First-principles data

## NaMg2InS4 (I-42m)
PBEsol results
shear modulus (Hill average): 13.12 GPa
Young's modulus (Hill average): 36.01 GPa
elastic constant C11: 63.23 GPa
elastic constant C12: 40.56 GPa
elastic constant C13: 43.19 GPa
elastic constant C33: 48.10 GPa

## RuPt$_{3}$ (No. 47)
r2SCAN results
formation energy: 0.01 eV per atom

## Hf$_{3}$TiRh$_{2}$ (No. 99), -0.75% (001) biaxial strain
r2SCAN results
lowest optical phonon at the zone centre (negative if imaginary): 64.94 cm⁻¹

## Sr2CdO3 (Imm2), +2.4% biaxial strain in the (001) plane
SevenNet-l3i5 (machine-learned potential) results
energy relative to the unstrained cell: 9.536 meV/atom
mean in-plane stress, positive in tension: 3.751 GPa

## TaF$_{4}$ (tantalum tetrafluoride) (No. 139)
rVV10 results
remark: doubtful: it relaxed to a cell whose proportions differ from the given one's by over 8%
density of states within about 0.4 eV of the Fermi level: 0.580 states/eV per atom
highest zone-centre vibration of the computed cell: 593.8 cm⁻¹

## Ti$_{2}$MoCu (No. 123)
r2SCAN results
density: 7.029 g/cm³
mean distance to the nearest neighbour: 2.688 Å
lattice constant a: 3.175 Å
lattice constant c: 5.981 Å
mean distance from the Cu site to its 14 nearest neighbours: 2.886 Å

## MgHgTe$_{2}$ (No. 31)
LDA results
mean electron effective mass: 0.04 electron masses

## LiSrCuF$_{6}$ (No. 149)
LDA results
remark: without LO-TO splitting
highest zone-center phonon frequency: 520 cm⁻¹

## Bi$_{3}$AsSe$_{6}$ (No. 160)
evGW0@r2SCAN results
calculated band gap: 0.44 eV

## V2W3N5 (P-6m2)
SCAN results
formation energy: -0.67 eV per atom

## TiPtCuIn (No. 216), constrained to the TiNiCuIn lattice
OFR2 results
density of states within about 0.2 eV of the Fermi level: 0.382 states/eV per atom
mean Fermi velocity: 3.021 10⁵ m/s

## Pb$_{4}$ZnS$_{4}$Te (No. 44)
PET-MAD-S 1.6 (machine-learned potential) results
formation energy: -0.46 eV per atom

## RbCaSbI$_{6}$ (No. 149)
HSE06 results
formation energy: -1.22 eV per atom

## ZrRu$_{2}$Si (No. 225), at 6 gigapascals
HSE06 results
calculated band gap: 0.94 eV

## MnNi$_{2}$CuN (No. 123)
r2SCAN results
remark: not the ground state
net magnetic moment: 0.84 μB per atom

## InAlN$_{2}$ (No. 122), under uniaxial strain of -1% in the [001] direction
BEEF-vdW results
volume: 13.1 Å³ per atom